First-principles data

1. Mg3PtAu2 in P4/mmm: BLYP (remark: doubtful: it includes the strain energy of another functional's geometry) formation energy -0.79 eV/atom
2. Cd$_3$Zn$_2$Se$_4$Te in Imm2, no. 44, Te$_{Cd}^{0}$ center (next to 2 Se and 2 Te), periodic cell with 30 atoms: r²SCANh (remark: doubtful: the moment doesn't fit the electron count, so bands are partly filled on this k-mesh) total magnetic moment per cell 1 μ_B, largest atomic spin magnetic moment 0.304 μ_B